Calculated properties

formula, case, method, remark, result
amorphous Si₃N₄ surface bearing 4.3 fluorine atoms and 4.3 NH groups per square nanometer, "etch step (*N)2(*NH)SiF + HF(g) + NH3(g) → (*N)(*NH)SiF2 + *NH + NH3(g) (HF breaking the Si-N back bond (to *N), with NH3 as the proton's relay), site: Si, initial bonds: F 1.59 Å, N 1.69 Å, N 1.80 Å, N 1.84 Å, bond broken: 1.84 Å, cell area: 1.16 nm²", r2SCAN+rVV10, "its edge-sharing tetrahedra may be unusually reactive; one patch of a glass that a learned potential made; one site of one small amorphous model; the surface is metastable, as it has a lower form", final-state length of the newly formed Si–F bond 1.59 Å; final-state length of the newly formed N–H bond 1.01 Å
low quartz SiO₂(101̄0) with 7.6 vicinal silanols per square nanometre, "etch step (*O)3Si(OH) + HF(g) + H2O(g) → (*O)3SiF + H2O(g) + H2O(g) (HF replacing OH, with H2O as the proton's relay), simulation cell of 1.31 nm²", r2SCAN+rVV10, -, final-state length of the newly formed Si–F bond 1.58 Å